Computed values

| compound | symmetry | method | remark | electron effective mass [m_e] |
|---|---|---|---|---|
| Ba3S2Se | P-3m1 | revTPSS | - | 0.42 |
| Na2HfSeO6 | R-3 | GGA-PBEsol | - | 0.53 |
| MgHgZn2Se4 | I-42m | MS0 | - | 0.13 |
| GaNbO4 | P2/c | GGA-PBEsol | - | 1.05 |
| RbCa3ZnPAs2 | Pmm2 | r²SCAN | - | 0.25 |
| Ca4SeTe3 | Cmmm | TASK | doubtful | 0.38 |
| Rb3NaAuICl2 | Pm | vdW-DF-cx | doubtful | 0.67 |
| Mg4BeSe2Te3 | Imm2 | TASK | - | 0.43 |
| MgHg2S3 | Cmc21 | r²SCAN | - | 0.15 |
| SrCF | C2/m | SOGGA11 | - | 1.29 |
| Li5TlO4 | P2/m | GGA-PBEsol | - | 0.46 |
| CaBi2ZrO6 | R-3 | HISS | - | 0.55 |
| LaAlB2O6 | R-3 | AM05 | doubtful | 5.80 |
| SrSn5Te6 | C2/m | r²SCAN | - | 0.14 |
| NSe2O | P-1 | TASK | - | 1.80 |
| MgZrSe2 | P63/mmc | MS1 | - | 0.59 |
| wolframite-type GaTaO4 | - | r2SCAN+D3(BJ) | - | 0.92 |
| LiTlGeF6 | P312 | GGA-PBEsol | - | 0.63 |
| BSiSbN4 | R3 | GGA-PBEsol | - | 0.68 |
| Ba4Li3AgSb4 | Imm2 | LDA | doubtful | 0.32 |
| SrCuH3 | Cmc21 | GGA-PBEsol | - | 0.61 |
| KNa4CuO2Se | P4/mmm | r²SCAN | - | 0.68 |
| AlZn3GaSe6 | R3m | HSE06+D3(BJ) | - | 0.15 |
| Mg2ZnCdPt2O8 | Imm2 | GGA-PBEsol | - | 0.47 |
| Al7GaC2O8 | Cm | LDA | - | 0.40 |
| AlSbSe3 | C2/m | rVV10 | - | 0.74 |
| AlB2N2P | I-4m2 | vdW-DF3-opt1 | - | 0.35 |
| Al3PAs2 | P63mc | GGA-PBEsol | - | 0.37 |
| NaIrTe2 | R3m | mBJ | - | 0.31 |
| CuAlO2 | Pna21 | optPBE-vdW | - | 0.60 |
| AgScPbO4 | I-4 | HSE | - | 0.65 |
| HfSnPtSeS5 | P1 | r²SCAN | doubtful | 0.86 |